Calculated properties

DFT (PBEsol) run on diffusion of the As interstitial or interstitialcy along the Σ19 (331)[1-10] symmetric tilt grain boundary in diamond-cubic Si, net charge 0 e (remark: not checked against measurements) finished: defect segregation energy E_seg, referenced to the same defect in bulk silicon (negative if bound) = -1.59 eV
rev-vdW-DF2//r2SCAN+rVV10 run on non-crystalline HfO2 with 6.7 surface OH groups per square nanometer, reaction O-H* + HfI4 → O-HfI3* + HI at a full inhibitor layer of ethanol (bound by EtOH + OH* → C2H5O* + H2O; 5.9 per nm²), less one molecule per cell,, supercell area of 1.19 nm² (remark: not checked against measurements; a lower path may exist; an unconfirmed saddle; one patch of a glass that a learned potential made) finished: ΔE‡ relative to the separated reactants = 0.87 eV, activation barrier from the adsorbed state = 1.55 eV, shift of the transition-state energy by the inhibitor, inhibited less uninhibited surface, each at its best site = 2.60 eV